Relaxed structures from a DFT study of the P vacancy at the perfect screw dislocation in InP (F-43m)

They can include metastable forms and reference structures, such as a clean host or a free molecule. Learned potentials proposed many of the starting structures, and made any amorphous part.

The defect in the dipole's cell (In288P287, charge +1), relaxed in r2SCAN:
575
Lattice="22.1075 -20.4519 2.0873 21.4886 20.4519 -2.0897 0 0 16.707" pbc="T T T"
In 31.321 10.64 -1.027
P 14.399 9.722 -0.788
P 28.897 9.838 -0.804
In 14.391 7.166 -0.701
P 26.505 6.392 -0.612
P 21.65 9.803 -0.572
In 16.805 10.59 -0.634
In 24.061 10.669 -0.617
P 16.804 13.147 -0.597
In 26.461 14.106 -0.64
P 19.252 6.376 -0.545
In 21.657 7.248 -0.527
P 24.053 13.227 -0.541
In 19.209 14.02 -0.509
In 19.28 3.825 -0.387
P 19.187 16.574 -0.344
In 21.587 17.458 -0.324
In 17.103 0.406 -0.041
In 42.375 0.416 0.025
In 24.184 0.464 -0.027
P 21.497 20.004 -0.025
In 6.023 0.498 0.109
In 31.334 0.545 0.321
P 26.79 -3.771 0.435
In 14.698 -3.073 0.416
P 5.918 3.038 0.419
In 37.409 3.748 0.444
P 34.996 2.83 0.62
P 12.347 -4.047 0.74
In 29.106 -2.586 0.716
In 8.326 3.851 0.682
In 12.284 -6.565 0.819
P 8.328 6.42 0.789
P 31.623 -7.191 0.88
In 32.548 7.211 0.908
P 10.745 9.787 1.028
P 32.546 9.773 1.022
In 10.744 7.219 1.136
P 9.837 -7.254 1.182
In 34.026 -6.36 1.249
P 30.111 6.453 1.233
P 33.987 -3.762 1.35
In 30.096 3.918 1.27
In 13.17 10.59 1.257
In 27.692 10.694 1.317
P 13.23 2.893 1.382
P 15.615 6.339 1.423
P 27.695 13.257 1.411
P 11.151 -0.613 1.524
P 27.812 2.741 1.512
In 18.023 7.203 1.527
In 25.292 7.259 1.476
P 18.018 9.76 1.47
P 25.284 9.818 1.455
In 20.426 10.631 1.518
In 15.58 14 1.476
P 4.943 -3.787 1.644
In 36.432 -3.031 1.646
In 7.341 -2.877 1.565
In 15.627 3.78 1.583
P 22.878 6.401 1.562
P 20.417 13.187 1.578
In 22.824 14.058 1.566
P 20.496 2.961 1.73
In 22.891 3.848 1.718
P 22.791 16.611 1.747
In 27.944 0.045 1.761
P 36.25 -0.484 1.979
P 25.43 -0.443 2.036
In 13.46 0.385 2.007
P 18.209 -0.468 2.113
In 20.601 0.417 2.061
In 38.695 0.386 2.089
In 2.386 0.455 2.083
P 7.237 -0.356 2.175
P 20.807 -17.488 2.403
In 23.209 -16.599 2.413
P 23.081 -3.855 2.404
In 18.28 -3.017 2.391
In 25.472 -2.979 2.446
P 15.882 -3.895 2.53
P 38.646 2.924 2.499
In 4.718 3.877 2.525
P 23.182 -14.044 2.567
In 18.326 -13.264 2.604
In 25.589 -13.174 2.649
In 20.731 -9.831 2.618
P 20.72 -7.274 2.565
In 23.127 -6.406 2.579
P 15.912 -14.141 2.707
P 18.322 -10.705 2.669
P 25.589 -10.612 2.679
P 28.006 -7.174 2.741
In 15.89 -6.451 2.668
In 11.036 -3.02 2.699
In 27.996 -9.736 2.826
P 30.47 -3.748 2.763
P 9.552 3.127 2.843
In 33.804 3.774 2.823
In 13.481 -9.865 2.882
P 13.485 -7.31 2.921
In 30.425 -6.325 2.935
P 33.782 6.338 2.944
In 9.485 0.59 3.092
In 31.327 10.659 3.147
P 35.281 -7.303 3.312
In 8.626 -6.335 3.315
P 11.98 6.352 3.277
In 31.189 0.628 3.384
P 31.351 3.144 3.359
In 11.986 3.779 3.395
In 28.899 7.268 3.358
P 14.378 9.764 3.393
P 28.906 9.828 3.377
P 8.662 -3.761 3.516
P 26.524 6.32 3.511
In 14.39 7.2 3.479
In 16.794 10.606 3.542
In 26.458 14.095 3.528
In 32.835 -3.053 3.556
In 26.573 3.729 3.588
P 19.242 6.355 3.63
In 21.648 7.233 3.642
P 21.646 9.79 3.602
In 24.058 10.655 3.553
P 16.787 13.165 3.579
P 24.051 13.214 3.631
P 37.68 -3.895 3.705
P 16.853 2.919 3.719
In 19.196 14.032 3.671
In 3.703 -2.952 3.779
In 40.082 -3.018 3.84
P 24.137 2.975 3.795
In 19.26 3.799 3.79
P 19.165 16.589 3.84
In 21.569 17.47 3.859
P 21.842 -0.451 4.146
P 39.998 -0.468 4.112
P 28.998 -0.431 4.109
In 16.899 0.382 4.138
In 24.233 0.434 4.106
P 3.534 -0.417 4.164
In 35.281 0.395 4.227
In 42.393 0.419 4.163
P 21.461 20.017 4.166
P 14.46 -0.485 4.253
In 5.907 0.455 4.25
P 24.425 -17.452 4.482
In 19.571 -16.651 4.513
P 19.493 -3.876 4.488
In 21.889 -2.995 4.473
P 26.748 -3.79 4.59
In 14.631 -3.032 4.591
P 5.942 3.018 4.598
In 37.438 3.784 4.643
P 19.55 -14.093 4.677
P 26.801 -14.02 4.743
In 21.959 -13.215 4.661
P 21.952 -10.656 4.709
P 17.113 -7.303 4.741
P 24.357 -7.225 4.686
In 19.516 -6.43 4.65
P 32.982 -0.633 4.721
In 14.712 -13.281 4.832
In 17.117 -9.859 4.771
In 24.363 -9.785 4.754
In 26.764 -6.346 4.793
In 29.171 -2.939 4.753
P 35.035 2.896 4.841
In 29.208 -13.169 4.932
P 14.711 -10.729 4.926
P 29.207 -10.613 4.93
P 12.192 -3.78 4.889
In 8.325 3.965 4.905
In 12.227 -6.375 4.987
P 8.314 6.498 4.981
P 31.634 -7.249 5.066
In 32.55 7.218 5.08
In 31.628 -9.81 5.169
P 10.747 9.794 5.218
P 32.548 9.779 5.193
In 10.752 7.23 5.316
P 9.83 -7.226 5.361
In 34.083 -6.573 5.421
P 30.13 6.423 5.423
P 34.153 -4.053 5.511
In 30.122 3.868 5.533
In 13.17 10.591 5.479
In 27.68 10.691 5.481
P 13.21 2.834 5.595
P 15.605 6.317 5.593
In 25.3 7.216 5.605
P 18.014 9.756 5.638
P 25.285 9.785 5.611
P 27.677 13.246 5.587
In 7.364 -2.924 5.716
P 22.88 6.389 5.725
In 18.015 7.195 5.699
In 20.424 10.629 5.688
P 20.419 13.188 5.747
In 15.58 13.989 5.675
In 22.829 14.065 5.734
P 4.951 -3.804 5.813
In 36.505 -3.077 5.822
P 27.725 3.019 5.769
In 15.612 3.751 5.768
P 20.508 2.96 5.894
In 22.912 3.837 5.867
P 22.803 16.621 5.912
In 9.46 0.553 6.045
In 27.782 0.496 6.131
P 18.209 -0.479 6.204
P 36.575 -0.535 6.183
P 25.405 -0.414 6.244
In 20.595 0.414 6.181
P 7.121 -0.417 6.302
In 38.909 0.402 6.272
In 2.369 0.454 6.297
In 13.356 0.349 6.439
In 18.265 -3.023 6.548
P 20.803 -17.489 6.572
In 23.205 -16.607 6.583
P 23.115 -3.833 6.587
In 25.519 -2.954 6.637
P 23.181 -14.051 6.74
P 20.73 -7.261 6.748
P 15.87 -3.907 6.661
P 38.691 2.928 6.674
In 4.713 3.876 6.676
In 18.339 -13.246 6.785
In 25.588 -13.18 6.827
In 20.739 -9.819 6.798
In 15.888 -6.461 6.826
In 23.137 -6.39 6.757
P 15.929 -14.112 6.899
P 18.33 -10.689 6.853
P 25.58 -10.623 6.855
P 27.985 -7.21 6.908
P 30.419 -3.824 6.925
In 13.481 -9.862 7.018
In 27.992 -9.769 6.997
P 13.475 -7.306 7.017
P 32.961 -0.624 6.973
P 9.542 2.989 6.974
In 33.751 3.79 7.024
In 30.404 -6.383 7.108
In 11.042 -3.128 7.131
P 33.772 6.352 7.126
In 31.324 10.648 7.324
In 8.605 -6.356 7.504
In 32.848 -3.141 7.474
P 11.964 6.351 7.458
In 28.896 7.305 7.513
P 28.899 9.852 7.545
P 35.274 -7.303 7.577
P 11.153 -0.612 7.613
P 31.348 2.994 7.584
In 11.938 3.782 7.55
P 14.395 9.721 7.571
P 8.613 -3.798 7.729
P 26.497 6.427 7.72
In 14.39 7.165 7.655
In 16.803 10.59 7.722
In 24.065 10.663 7.706
In 26.462 14.105 7.707
P 19.256 6.373 7.801
In 21.663 7.242 7.808
P 21.653 9.798 7.772
P 16.799 13.147 7.762
P 24.055 13.223 7.799
In 19.206 14.02 7.847
P 37.67 -3.908 7.933
In 3.718 -2.938 7.946
P 16.889 2.934 7.897
In 26.504 3.877 7.855
In 40.068 -3.024 8.041
P 24.108 2.999 7.987
In 19.285 3.821 7.954
P 19.182 16.575 8.017
In 21.583 17.458 8.033
In 35.167 0.349 8.145
P 3.619 -0.399 8.341
P 21.768 -0.44 8.325
P 28.931 -0.44 8.261
In 17.109 0.406 8.305
In 24.153 0.454 8.279
P 21.493 20.004 8.336
P 14.776 -0.529 8.402
P 39.994 -0.48 8.378
In 42.378 0.417 8.383
In 6.021 0.499 8.463
In 31.256 0.561 8.501
In 21.875 -2.986 8.636
P 24.416 -17.448 8.661
In 19.599 -16.631 8.694
P 19.475 -3.866 8.659
In 21.971 -13.209 8.836
In 19.505 -6.422 8.825
P 26.747 -3.806 8.779
In 14.7 -3.07 8.77
P 5.917 3.039 8.774
In 37.423 3.754 8.798
P 19.564 -14.081 8.853
P 26.803 -14.018 8.922
P 21.958 -10.653 8.885
In 24.366 -9.785 8.932
P 17.097 -7.289 8.92
P 24.358 -7.227 8.863
In 29.156 -2.941 8.92
In 14.703 -13.254 9.013
In 17.107 -9.848 8.95
In 26.767 -6.363 8.967
P 35.019 2.832 8.974
In 8.326 3.853 9.038
In 29.205 -13.146 9.143
P 14.689 -10.692 9.103
P 29.211 -10.591 9.121
P 12.349 -4.043 9.093
P 8.328 6.422 9.146
In 12.287 -6.561 9.172
P 31.628 -7.22 9.255
In 32.562 7.24 9.263
In 31.637 -9.79 9.359
P 10.736 9.8 9.409
P 32.555 9.798 9.377
P 9.839 -7.247 9.534
In 10.741 7.228 9.502
In 34.027 -6.378 9.609
In 30.127 3.982 9.643
P 30.121 6.508 9.586
In 13.168 10.588 9.618
P 33.991 -3.781 9.713
P 13.233 2.895 9.736
In 27.697 10.708 9.666
P 15.62 6.339 9.777
In 25.272 7.307 9.796
P 18.024 9.758 9.821
P 25.28 9.855 9.796
P 27.699 13.268 9.762
In 15.575 13.999 9.836
In 7.342 -2.877 9.917
P 11.155 -0.61 9.876
P 27.744 3.029 9.938
In 15.632 3.78 9.935
P 22.876 6.409 9.909
In 18.03 7.2 9.877
In 20.433 10.627 9.866
P 20.42 13.184 9.929
In 22.83 14.051 9.913
P 4.944 -3.788 9.995
In 36.432 -3.035 10.003
P 20.493 2.967 10.081
In 22.885 3.855 10.054
P 22.794 16.606 10.098
P 36.252 -0.487 10.334
In 27.702 0.469 10.267
P 25.339 -0.415 10.414
In 13.464 0.386 10.359
In 20.59 0.425 10.41
In 38.694 0.386 10.446
In 2.383 0.456 10.44
P 18.204 -0.466 10.468
P 7.239 -0.355 10.527
In 18.285 -3.015 10.744
P 20.809 -17.486 10.759
In 23.21 -16.599 10.769
P 23.098 -3.837 10.752
In 25.495 -2.955 10.808
P 23.181 -14.044 10.922
P 20.725 -7.266 10.918
In 23.13 -6.393 10.928
P 15.886 -3.89 10.884
P 38.65 2.924 10.855
In 4.719 3.88 10.88
In 18.334 -13.258 10.959
In 25.589 -13.175 11.004
P 18.327 -10.698 11.022
P 25.586 -10.613 11.034
In 20.736 -9.824 10.972
In 15.895 -6.445 11.022
P 15.922 -14.134 11.06
P 28 -7.178 11.091
P 30.446 -3.749 11.127
In 11.039 -3.015 11.053
In 13.491 -9.851 11.237
In 27.993 -9.739 11.179
P 9.554 3.128 11.196
In 33.806 3.785 11.164
P 13.491 -7.298 11.276
In 30.418 -6.329 11.298
P 33.79 6.349 11.294
In 9.486 0.591 11.444
In 31.318 0.612 11.439
In 31.336 10.678 11.503
P 11.984 6.354 11.633
P 35.274 -7.305 11.679
In 8.629 -6.327 11.667
P 31.363 3.137 11.697
In 11.989 3.78 11.749
In 28.914 7.311 11.716
P 14.383 9.764 11.749
P 28.912 9.864 11.735
In 14.395 7.199 11.833
P 8.665 -3.755 11.869
In 32.83 -3.026 11.895
In 26.478 3.965 11.949
P 26.49 6.497 11.886
In 16.8 10.604 11.895
In 24.059 10.661 11.911
P 16.79 13.163 11.933
In 26.461 14.097 11.883
P 19.247 6.358 11.985
In 21.652 7.238 11.994
P 21.649 9.793 11.955
P 24.054 13.218 11.985
In 19.201 14.029 12.022
P 37.666 -3.896 12.071
In 3.704 -2.953 12.131
P 16.856 2.92 12.073
In 19.261 3.802 12.145
In 40.07 -3.02 12.2
P 24.115 3.017 12.161
P 19.167 16.585 12.192
In 21.571 17.466 12.211
P 29.071 -0.385 12.363
P 39.984 -0.47 12.476
P 3.536 -0.418 12.518
P 21.806 -0.444 12.519
In 16.899 0.385 12.494
In 42.382 0.416 12.523
In 24.163 0.471 12.473
P 21.462 20.013 12.518
P 14.461 -0.483 12.607
In 35.251 0.383 12.574
In 5.908 0.456 12.603
P 24.426 -17.45 12.838
P 19.502 -3.87 12.843
In 21.9 -2.993 12.824
In 19.574 -16.649 12.869
P 26.737 -3.781 12.945
In 14.635 -3.029 12.945
P 19.552 -14.091 13.032
In 21.961 -13.211 13.016
P 24.354 -7.216 13.039
In 19.522 -6.425 13.005
P 32.931 -0.608 13.042
P 5.944 3.02 12.952
In 37.43 3.781 12.995
P 26.803 -14.015 13.099
P 21.954 -10.651 13.063
In 17.124 -9.854 13.125
In 24.364 -9.778 13.108
P 17.119 -7.298 13.095
In 26.761 -6.345 13.142
In 29.135 -2.899 13.103
In 14.72 -13.275 13.184
P 12.195 -3.773 13.243
P 35.026 2.889 13.186
In 29.21 -13.161 13.288
P 14.718 -10.723 13.279
P 29.205 -10.602 13.286
In 12.233 -6.365 13.342
In 8.326 3.968 13.258
P 8.316 6.502 13.334
In 32.556 7.225 13.429
In 31.612 -9.763 13.542
P 31.598 -7.185 13.466
P 32.551 9.784 13.546
P 10.748 9.806 13.567
P 9.835 -7.21 13.717
In 10.752 7.239 13.667
In 34.068 -6.561 13.779
In 30.16 3.88 13.84
P 30.135 6.436 13.775
In 13.172 10.599 13.831
In 27.682 10.701 13.846
P 34.113 -4.042 13.871
P 13.213 2.831 13.947
P 15.61 6.316 13.947
P 27.678 13.254 13.946
In 27.577 0.729 13.987
In 25.28 7.263 14.018
P 18.019 9.755 13.991
P 25.278 9.821 13.991
In 20.428 10.629 14.044
In 15.581 13.991 14.026
In 7.366 -2.922 14.069
P 27.7 3.199 14.077
In 15.613 3.751 14.123
P 22.872 6.408 14.093
In 18.018 7.195 14.054
P 20.424 13.187 14.1
In 22.833 14.063 14.091
P 4.954 -3.802 14.166
In 36.474 -3.081 14.185
In 22.895 3.859 14.239
P 20.501 2.967 14.258
P 22.807 16.619 14.265
In 9.462 0.553 14.397
P 36.535 -0.536 14.545
P 18.203 -0.477 14.566
P 25.428 -0.4 14.612
In 20.583 0.423 14.564
In 38.88 0.397 14.633
In 2.369 0.454 14.65
P 7.122 -0.415 14.655
In 13.356 0.348 14.793
P 20.803 -17.49 14.929
In 23.204 -16.605 14.938
P 23.126 -3.815 14.945
In 18.268 -3.022 14.903
P 15.873 -3.906 15.015
In 25.541 -2.967 15.017
P 38.68 2.926 15.028
In 4.714 3.878 15.029
P 23.184 -14.048 15.095
In 18.339 -13.246 15.14
P 20.738 -7.254 15.104
In 23.145 -6.377 15.117
In 25.591 -13.171 15.181
P 18.333 -10.687 15.208
P 25.585 -10.611 15.209
In 20.743 -9.814 15.155
In 15.891 -6.461 15.18
P 15.928 -14.115 15.253
P 27.982 -7.186 15.261
P 32.884 -0.612 15.299
P 9.542 2.989 15.325
In 13.485 -9.86 15.372
In 27.996 -9.751 15.353
P 13.478 -7.304 15.371
P 30.308 -3.635 15.383
In 33.722 3.757 15.362
In 30.357 -6.249 15.498
In 11.042 -3.126 15.485
P 33.755 6.326 15.475
In 32.805 -3.121 15.828
P 11.967 6.346 15.801
P 35.272 -7.295 15.927
In 8.606 -6.351 15.861
P 31.301 2.93 15.917
In 11.939 3.779 15.9
In 28.896 7.29 15.876
P 11.152 -0.611 15.968
P 8.613 -3.794 16.084
P 37.666 -3.906 16.283
In 3.721 -2.938 16.299
P 16.886 2.934 16.254
P 24.107 2.999 16.347
In 26.516 3.83 16.272
In 40.066 -3.026 16.391
In 35.128 0.343 16.508
P 39.988 -0.482 16.727
P 3.622 -0.399 16.692
P 21.794 -0.437 16.683
P 14.772 -0.532 16.758
P 24.418 -17.448 17.014
In 19.592 -16.634 17.048
P 19.476 -3.866 17.013
In 21.876 -2.985 16.997
P 19.563 -14.082 17.208
In 21.971 -13.206 17.19
P 21.964 -10.648 17.24
P 24.373 -7.211 17.22
In 19.505 -6.424 17.18
P 26.806 -14.015 17.274
In 17.102 -9.855 17.304
In 24.373 -9.772 17.287
P 17.096 -7.294 17.274
In 26.785 -6.333 17.327
In 14.69 -13.271 17.365
In 29.207 -13.141 17.496
P 14.683 -10.705 17.457
P 29.213 -10.583 17.473
In 31.635 -9.768 17.699
